First-principles data

Task: estimate the DFT (r2SCAN) result for the (011) orthorhombic AlTi4N2 surface in Cmcm.
Answer: specific surface energy 2.12 J m-2

Task: estimate the hybrid DFT (HSE06) result for tetragonal PtK3H5 in P4/mbm.
Answer: calculated min. direct gap 4.53 eV

Q: What does DFT (r2SCAN) give for the (10-12) hexagonal Ni9NbSc2 surface in P6_3/mmc (spin polarisation off)?
A: The specific surface energy is 2.39 J m-2.

Task: estimate the DFT (r2SCAN) result for orthorhombic VMgLiO4 in Cmcm.
Answer: K0 104 GPa

Q: What does hybrid DFT (HSE06) give for rhombohedral Ti2MnMgO6 in R3?
A: The calculated min. direct gap is 3.39 eV.

Q: What does r2SCAN+U+rVV10 give for CrOF in Pmn21?
A: The G-modulus is 76 GPa and the Young modulus is 200 GPa.

Q: What does DFT (r2SCAN) give for Er4AgAl12 in Im-3m?
A: The crystal density is 5.74 g cm⁻³, the signed distance to the hull of all other phases (positive above) is 9 meV atom⁻¹ and the density of states at the Fermi level is 0.32 per eV per atom.

Task: estimate the DFT (r2SCAN) result for hexagonal dihafnium sulfide (Hf2S) in P6_3/mmc.
Answer: crystal density 11.13 g cm⁻³, signed distance to the hull of all other phases (positive above) -43 meV atom⁻¹ and density of states at the Fermi level 0.37 per eV per atom
As measured, it has a density of 11 g/cm³ (x-ray).

Q: What does DFT (r2SCAN) give for the (331) surface of Au in Fm-3m?
A: The E_vac − EF is 4.99 eV.
In experiments on Au (Fm-3m), the work function is 5.22 eV.

Task: estimate the diffusion Monte Carlo on cohesion (with LDA's fixed nodes) result for larnite (dicalcium silicate).
Answer: DMC atomization energy per atom 6.13 eV per atom

Q: What does DFT (r2SCAN) give for the (11-23) hexagonal Pd2ScB surface in P6_222?
A: The specific surface energy is 1.91 J m-2.

Task: estimate the r2SCAN+rVV10 result for Sc4AsTe3 in I4/mmm.
Answer: G-modulus 40 GPa and Young modulus 101 GPa